HSE06 (partly with r2SCAN force constants) + T-matrix and Boltzmann transport gives Cd on C's site in 4H-SiC (P63mc) (4H polytype, hexagonal (h) C site, neutral, 2 unpaired electrons, 1e20 defects/cm³) (remark: the same calculation in r2SCAN missed its lab check; leaves out scattering by the defect's spin or reorientation; from a small supercell, whose images affect the defect strongly) a lattice thermal conductivity at 300 K (perpendicular to c) of 127 W/(m K) and a lattice thermal conductivity at 300 K (along c) of 118 W/(m K).

r2SCAN + T-matrix and Boltzmann transport predicts that Sr incorporated on the Ga sublattice (Sr$_{\mathrm{Ga}}$) in zinc indium gallium oxide ZnInGaO$_{4}$ (R3m, #160) (ordered model, charge -1, no free-carrier scattering, averaged over directions) (remark: this method missed its lab check on dopants that give free carriers; the defect's scattering is probably a little low; the real, disordered material conducts heat much less well) has a lattice thermal conductivity at 300 K (1e17 defects/cm³) of 24.0 W/(m K), a lattice thermal conductivity at 300 K (1e18 defects/cm³) of 23.8 W/(m K), a lattice thermal conductivity at 300 K (1e19 defects/cm³) of 22.7 W/(m K), a lattice thermal conductivity at 300 K (1e20 defects/cm³) of 18.2 W/(m K) and a lattice thermal conductivity at 300 K (1e21 defects/cm³) of 10.5 W/(m K).

HSE06 (partly with r2SCAN force constants) + T-matrix and Boltzmann transport predicts that Se on C's site in C (Fd-3m) (charge +1, 1 unpaired electron, no free-carrier scattering, 1e20 defects/cm³) (remark: the same calculation in r2SCAN missed its lab check on dopants that give free carriers; leaves out scattering by the defect's spin or reorientation; from a small supercell, whose images affect the defect strongly) has a lattice thermal conductivity at 300 K (free paths limited by boundaries to 20 nm) of 59.0 W/(m K), a lattice thermal conductivity at 300 K (free paths limited by boundaries to 100 nm) of 139 W/(m K) and a lattice thermal conductivity at 300 K (free paths limited by boundaries to 1000 nm) of 222 W/(m K).

HSE06 (partly with r2SCAN force constants) + T-matrix and Boltzmann transport gives Pd incorporated on the Al sublattice (Pd$_{\mathrm{Al}}$) in wurtzite AlN (P6$_{3}$mc, #186) (charge -3, no free-carrier scattering, 1e20 defects/cm³, averaged over directions) (remark: the same calculation in r2SCAN missed its lab check on dopants that give free carriers; the defect's scattering is probably a little low; from a small supercell, whose images affect the defect strongly; rough, as an atom is too loosely held to be harmonic) a lattice thermal conductivity at 300 K (free paths limited by boundaries to 20 nm) of 24.5 W/(m K), a lattice thermal conductivity at 300 K (free paths limited by boundaries to 100 nm) of 45.7 W/(m K) and a lattice thermal conductivity at 300 K (free paths limited by boundaries to 1000 nm) of 69.7 W/(m K).